First-principles data

Formula & Symmetry & Functional & Result \\
\hline
orthorhombic Mg3MnSe4 & Pmn21 & r²SCAN+rVV10 and HSE06 & elastic constant (C44) 14.3 GPa; elastic constant (C55) 14.4 GPa; elastic constant (C66) 15.3 GPa \\
CuFeCr4S8 & F-43m & r²SCAN+U and HSE06 & elastic constant (C11) 144 GPa; elastic constant (C12) 69.2 GPa; elastic constant (C44) 48.4 GPa \\
β-NaFeO2-type LiInSe2 & - & r²SCAN+rVV10 and r²SCAN & elastic constant (C11) 58.0 GPa; elastic constant (C12) 28.4 GPa; elastic constant (C13) 22.6 GPa; elastic constant (C22) 50.5 GPa; elastic constant (C23) 21.8 GPa; elastic constant (C33) 64.9 GPa \\
monoclinic CaHfSi2O7 & C2 & r2SCAN & elastic constant (C11) 280 GPa; elastic constant (C12) 91.7 GPa; elastic constant (C13) 111 GPa; elastic constant (C22) 215 GPa; elastic constant (C23) 128 GPa; elastic constant (C33) 235 GPa \\